Relaxed structures from a DFT study of these cases:
- Pt in place of one Ni atom in the top plane of the ferromagnetic Ni(111) surface
- Pt in place of one Ni atom 2.0 Å below the ferromagnetic Ni(111) surface
- Pt in place of one Ni atom 4.0 Å below the ferromagnetic Ni(111) surface

They can include metastable forms, forms that only their symmetry keeps from distorting, and reference structures, such as a clean host or a free molecule. Many lattices were held, and may come from another functional. Learned potentials proposed many of the starting structures, and made any amorphous part.

A slab (53 Ni and 1 Pt atoms, net moment 32 μB), relaxed in rev-vdW-DF2 with the first 18 atoms held:
54
Lattice="7.4071 0 0 -3.7035 6.4147 0 0 0 23.6" pbc="T T F"
Ni 0 1.425 5.5
Ni 2.469 1.425 5.5
Ni 4.938 1.425 5.5
Ni -1.234 3.564 5.5
Ni 1.234 3.564 5.5
Ni 3.703 3.564 5.5
Ni -2.469 5.702 5.5
Ni 0 5.702 5.5
Ni 2.469 5.702 5.5
Ni 1.234 0.713 7.516
Ni 3.704 0.713 7.516
Ni 6.172 0.713 7.516
Ni 0 2.851 7.516
Ni 2.469 2.851 7.516
Ni 4.938 2.851 7.516
Ni -1.234 4.989 7.516
Ni 1.234 4.989 7.516
Ni 3.704 4.989 7.516
Ni 0 0 9.531
Ni 2.469 0 9.531
Ni 4.938 0 9.531
Ni -1.235 2.138 9.531
Ni 1.235 2.138 9.531
Ni 3.703 2.138 9.53
Ni -2.469 4.277 9.531
Ni 0 4.277 9.53
Ni 2.469 4.276 9.532
Ni 0 1.426 11.547
Ni 2.469 1.425 11.547
Ni 4.937 1.426 11.547
Ni -1.235 3.565 11.547
Ni 1.234 3.564 11.547
Ni 3.704 3.564 11.547
Ni -2.469 5.702 11.547
Ni -0.001 5.702 11.547
Ni 2.469 5.703 11.547
Ni 1.237 0.712 13.565
Ni 3.7 0.712 13.565
Ni 6.172 0.7 13.557
Ni 2.469 2.85 13.562
Ni 0.011 2.858 13.557
Ni 4.926 2.858 13.557
Ni -1.235 4.993 13.565
Ni 1.233 4.99 13.562
Ni 3.704 4.99 13.562
Ni 2.469 0.001 15.561
Ni 1.269 2.14 15.576
Ni 3.668 2.14 15.576
Ni 0.017 4.307 15.576
Ni 2.468 4.277 15.555
Ni 4.919 4.307 15.575
Ni 1.217 6.385 15.576
Ni 3.72 6.384 15.575
Pt -1.235 2.139 15.691

A slab (53 Ni and 1 Pt atoms, net moment 32 μB), relaxed in rev-vdW-DF2 with the first 18 atoms held:
54
Lattice="7.4071 0 0 -3.7035 6.4147 0 0 0 23.6" pbc="T T F"
Ni 0 1.425 5.5
Ni 2.469 1.425 5.5
Ni 4.938 1.425 5.5
Ni -1.234 3.564 5.5
Ni 1.234 3.564 5.5
Ni 3.703 3.564 5.5
Ni -2.469 5.702 5.5
Ni 0 5.702 5.5
Ni 2.469 5.702 5.5
Ni 1.234 0.713 7.516
Ni 3.704 0.713 7.516
Ni 6.172 0.713 7.516
Ni 0 2.851 7.516
Ni 2.469 2.851 7.516
Ni 4.938 2.851 7.516
Ni -1.234 4.989 7.516
Ni 1.234 4.989 7.516
Ni 3.704 4.989 7.516
Ni 2.469 0 9.535
Ni -1.235 2.141 9.53
Ni 1.237 2.14 9.528
Ni 3.7 2.14 9.528
Ni -2.469 4.277 9.535
Ni -0.001 4.277 9.535
Ni 2.468 4.274 9.528
Ni -3.702 6.414 9.53
Ni 1.232 6.414 9.53
Ni 0.016 1.437 11.529
Ni 4.919 1.437 11.529
Ni 2.468 5.682 11.529
Ni 2.468 1.428 11.551
Ni -1.236 3.57 11.558
Ni 1.234 3.564 11.551
Ni 3.701 3.564 11.551
Ni -2.466 5.7 11.558
Ni -0.006 5.7 11.558
Ni 1.271 0.712 13.591
Ni 3.663 0.713 13.591
Pt 6.171 0.714 13.618
Ni 0.016 2.886 13.591
Ni 2.467 2.852 13.584
Ni 4.918 2.886 13.591
Ni -1.236 4.99 13.594
Ni 1.212 4.958 13.591
Ni 3.722 4.958 13.591
Ni 1.237 2.141 15.595
Ni 3.698 2.141 15.595
Ni -2.467 4.279 15.607
Ni -0.004 4.279 15.607
Ni 2.467 4.273 15.595
Ni -1.236 6.412 15.607
Ni -1.236 2.177 15.664
Ni -3.672 6.397 15.664
Ni 1.2 6.397 15.664

A slab (53 Ni and 1 Pt atoms, net moment 32 μB), relaxed in rev-vdW-DF2 with the first 18 atoms held:
54
Lattice="7.4071 0 0 -3.7035 6.4147 0 0 0 23.6" pbc="T T F"
Ni 0 1.425 5.5
Ni 2.469 1.425 5.5
Ni 4.938 1.425 5.5
Ni -1.234 3.564 5.5
Ni 1.234 3.564 5.5
Ni 3.703 3.564 5.5
Ni -2.469 5.702 5.5
Ni 0 5.702 5.5
Ni 2.469 5.702 5.5
Ni 1.234 0.713 7.516
Ni 3.704 0.713 7.516
Ni 6.172 0.713 7.516
Ni 0 2.851 7.516
Ni 2.469 2.851 7.516
Ni 4.938 2.851 7.516
Ni -1.234 4.989 7.516
Ni 1.234 4.989 7.516
Ni 3.704 4.989 7.516
Ni 1.234 2.139 9.538
Ni -1.215 2.151 9.511
Ni 3.682 2.151 9.51
Ni -2.47 4.282 9.542
Ni 0 4.277 9.538
Ni 2.468 4.276 9.538
Ni -3.7 6.412 9.543
Ni -1.24 6.412 9.542
Ni 1.234 6.391 9.511
Ni 0.037 1.425 11.58
Ni 2.429 1.426 11.579
Pt 4.936 1.427 11.583
Ni -1.217 3.598 11.579
Ni 1.233 3.565 11.572
Ni 3.683 3.599 11.579
Ni -2.47 5.703 11.583
Ni -0.021 5.67 11.579
Ni 2.488 5.67 11.58
Ni 1.233 0.711 13.621
Ni 0.003 2.854 13.61
Ni 2.464 2.854 13.61
Ni -1.238 4.991 13.621
Ni 1.233 4.985 13.61
Ni 3.705 4.991 13.621
Ni 3.679 0.701 13.657
Ni 6.194 0.701 13.657
Ni 4.936 2.878 13.657
Ni -1.232 2.141 15.626
Ni 1.234 2.139 15.61
Ni 3.698 2.141 15.626
Ni -2.47 4.281 15.632
Ni -0.001 4.277 15.61
Ni 2.468 4.277 15.61
Ni -3.701 6.413 15.632
Ni -1.239 6.413 15.632
Ni 1.233 6.411 15.626
